Task: estimate the r2SCAN result for an O atom (bonded to 1 In, 1 Ga and 2 Zn; 2.99 Å from the defect) at an O vacancy holding one H (charge -1; as H on metal; the missing O was bonded to 2 In and 1 Zn; nearest metals In at 1.6 Å, In at 2.1 Å, In at 2.2 Å, Zn at 2.6 Å and Zn at 3.1 Å) in amorphous In-Ga-Zn oxide (In:Ga:Zn = 3:1:1) (remark: not checked against measurements; a learned potential made the glass; it may ionize in a larger cell; metals trap two of the electrons, and in HSE06 such forms are almost never as stable as charge +1; without the cell's charged background, about 0.2 eV higher per unit of positive charge; with the core hole its sign may differ).
Answer: initial-state O 1s binding energy relative to the average for oxygen in the defect-free film 0.96 eV and initial-state contribution to the O 1s binding energy shift, referenced to the same atom with no defect present 0.14 eV